Simulation summary

r2SCAN+rVV10 predicts that Pca2₁ Hf0.5Zr0.5O2 with 6.25% La on cation sites, compensated by vacancies on 1.56% of O sites ((001) layer under equibiaxial strain of 0%, one Hf15Zr15La2O63 special quasi-random cell, domain-wall-free switching through Pbcm with oxygen displaced across the cation layers) has an average displacement of the anions with respect to the cations of 0.699 Å and a path-averaged Z* per anion of -2.03 e. r2SCAN+rVV10 predicts that wurtzite-type GaN with erbium substituted on 50% of the cation sites (zero external stress, single Ga24Er24N48 SQS cell, concerted ferroelectric switching via layered hexagonal geometry) has an average displacement of the anions with respect to the cations of 1.008 Å and a path-averaged Z* per anion of -3.10 e. r2SCAN+rVV10 predicts that Pca2₁ ZrO2 with 3.12% Zn on cation sites, compensated by vacancies on 1.56% of O sites (0 GPa, one Zr31ZnO63 quasirandom supercell, spatially uniform +P to −P switching, cross-plane oxygen motion through Pbcm) has an average displacement of the anions with respect to the cations of 0.710 Å and a path-averaged Z* per anion of -2.00 e. r2SCAN+rVV10 predicts that wurtzite-type Al0.75Sc0.25N with lanthanum substituted on 12.5% of the cation sites (zero external stress, single Al30Sc12La6N48 SQS cell, concerted ferroelectric switching via layered hexagonal geometry) has an average displacement of the anions with respect to the cations of 1.100 Å and a path-averaged Z* per anion of -2.99 e. r2SCAN+rVV10 gives wurtzite AlN with Lu on 8.33% of the cation sites ((0001) film at 0% biaxial strain, one quasi-random Al44Lu4N48 cell, uniform polarization reversal through the layered hexagonal structure) an average displacement of the anions with respect to the cations of 1.160 Å and a path-averaged Z* per anion of -2.98 e. r2SCAN+rVV10 gives Lu/Ta co-substituted Pca2₁ Hf0.5Zr0.5O2 (Lu on 6.25% of cation sites, Ta on 6.25% of cation sites) (fully relaxed, one Hf14Zr14Lu2Ta2O64 SQS, uniform switching through the tetragonal P4_2/nmc structure) an average displacement of the anions with respect to the cations of 0.572 Å and a path-averaged Z* per anion of -1.96 e. r2SCAN+rVV10 gives Pca2₁ HfO2 with 3.12% Ba on cation sites, compensated by vacancies on 1.56% of O sites (film orientation (001), biaxial strain -2%, one Hf31BaO63 SQS, switching path: uniform, via tetragonal) (remark: the tetragonal structure is distorted) an average displacement of the anions with respect to the cations of 0.549 Å and a path-averaged Z* per anion of -2.02 e. r2SCAN+rVV10 predicts that Pca2₁ HfO2 with 3.12% Sr on cation sites, compensated by vacancies on 1.56% of O sites (film orientation (111), biaxial strain +2%, one Hf31SrO63 SQS, switching path: uniform, via tetragonal) (remark: the tetragonal structure is no minimum here, so the path may pass by others) has an average displacement of the anions with respect to the cations of 0.490 Å and a path-averaged Z* per anion of -1.94 e. r2SCAN+rVV10 gives polar orthorhombic (Pca21) HfO2 with Sn on 3.12% of the cation sites (stress-free, one quasi-random Hf31SnO64 cell, uniform polarization reversal through the tetragonal structure) an average displacement of the anions with respect to the cations of 0.568 Å and a path-averaged Z* per anion of -1.94 e. r2SCAN+rVV10 gives wurtzite-type Al0.75Sc0.25N with lanthanum substituted on 16.7% of the cation sites ((0001) film, +1% biaxial strain, Al28Sc12La8N48 SQS cell, homogeneous polarization switching via the h-BN-like structure) an average displacement of the anions with respect to the cations of 1.055 Å and a path-averaged Z* per anion of -3.01 e. r2SCAN+rVV10 gives o-ZrO2:Ce (Pca2₁, 6.25% of cations) with the dopants filling successive neighbouring cation planes stacked along [010] (zero stress, Zr30Ce2O64 supercell, homogeneous switching via Pbcm with O atoms crossing the cation planes) an average displacement of the anions with respect to the cations of 0.716 Å and a path-averaged Z* per anion of -2.03 e. r2SCAN+rVV10 predicts that Ga/Ta co-substituted Pca2₁ Hf0.5Zr0.5O2 (Ga on 12.5% of cation sites, Ta on 12.5% of cation sites) (0 GPa, one Hf12Zr12Ga4Ta4O64 quasirandom supercell, spatially uniform +P to −P switching, cross-plane oxygen motion through Pbcm) has an average displacement of the anions with respect to the cations of 0.814 Å and a path-averaged Z* per anion of -2.03 e.